{"formula": "LiYCo₁₂Ni₈AlB₆", "sg": "No. 216", "xc": "r2SCAN", "calculated density [g/cc]": 7.79, "decomposition energy ΔE_d (compound minus competing phases) [meV atom⁻¹]": 37, "cohesive energy E_c [eV atom⁻¹]": 5.09, "density of states at the Fermi level [per eV per atom]": 0.67}
{"formula": "NiAlF₇", "sg": "No. 4", "xc": "r2SCAN+rVV10", "formation enthalpy [eV atom⁻¹]": -2.60}
{"formula": "Zn₄PS₂I", "sg": "No. 82", "xc": "HSE06", "formation enthalpy [eV atom⁻¹]": -0.68}
{"formula": "InTi₃N₂", "sg": "No. 194", "xc": "r2SCAN", "shear modulus [GPa]": 119, "Young's modulus E [GPa]": 293}
{"formula": "2H-VS2", "sg": "P63/mmc", "xc": "r2SCAN+rVV10", "shear modulus [GPa]": 30, "Young's modulus E [GPa]": 75}
{"formula": "MgAl3SnN5", "sg": "I-4", "xc": "HSE06", "calculated energy band gap [eV]": 2.58}
{"formula": "LiScO₂", "sg": "No. 166", "xc": "GW (G0W0@r2SCAN)", "calculated energy band gap [eV]": 6.64}
{"formula": "Mg₆Zn₁₄MoTe₃O₃₂", "sg": "No. 5", "xc": "HSE06", "mean atomic volume [Å³/atom]": 11.1}
{"formula": "Rh₂TiSn", "sg": "No. 139", "xc": "PBEsol", "calculated density [g/cc]": 10.13, "decomposition energy ΔE_d (compound minus competing phases) [meV atom⁻¹]": -48, "density of states at the Fermi level [per eV per atom]": 0.49}
{"formula": "ThTaN3", "sg": "Pnma", "xc": "TASK", "calculated E_g^dir − E_g (TASK) [eV]": 0.00}
{"formula": "Cs₂Mg₂₅H₅₂", "sg": "No. 12", "xc": "HSE06", "calculated E_g^dir [eV]": 4.08}
{"formula": "Ni4O(OH)4F2", "sg": "P4/mbm", "xc": "r2SCAN+U", "average surface energy γ_avg of the Wulff particle [J/m^2]": 0.39, "fractional area of the dominant set of symmetry-equivalent faces on the Wulff polyhedron [%]": 65, "flatness of the Wulff construction": 1, "elongation of the equilibrium crystal habit": 2.32, "5 nm particle formation energy [eV atom⁻¹]": -1.345}